Simulation summary

1. OH-terminated α-cristobalite SiO₂(101), 4.9 single SiOH/nm², reaction O-Co(iPr-amd)* + H2O → O-Co(OH)* + HiPr-amd (co-reactant's ligand exchange; following O-H* + Co(iPr-amd)2 → O-Co(iPr-amd)* + HiPr-amd; the grafted Co is bonded to one O and one OH of the surface; iPr-amd = N,N'-diisopropylacetamidinato), 1.63 nm² simulation cell: HSE06-D3(BJ)//r2SCAN+rVV10 (remark: not checked against measurements; the reference surface isn't in its lowest form; the reference surface relaxed to a lower form) adsorption energy before reaction (negative if bound) -0.79 eV, reaction energy (from the separated reactants to the separated products) 1.04 eV, reaction energy (from the separated reactants to the separated products, at the best site found) 0.63 eV, reaction energy (from the separated reactants to the adsorbed products, before desorption) -0.81 eV, desorption energy of the gaseous product 1.85 eV
2. monoclinic HfO₂ (P2₁/c, No. 14), C-on-O substitution next to a Ca-on-Hf substitution, charge 0, spin 1, on the O site with 3 Hf at a mean 2.08 Å, about C1 symmetry, nucleus: O with 1 C at 1.33 Å, 2 Hf at 2.11 to 2.80 Å and 1 Ca at 2.25 Å, 1.33 Å from the atom with the most spin: r2SCAN on HSE06 geometries (remark: in a test radical the isotropic part was over 25% off the all-electron value) isotropic ¹⁷O hyperfine coupling a -23.2 MHz, axial ¹⁷O hyperfine coupling b (A∥ = a + 2b) 11.1 MHz